First-principles data

Q: What does PBE+D3(BJ) give for Cd2HgS2Te in P3m1?
A: The calculated band gap is 0.0 eV.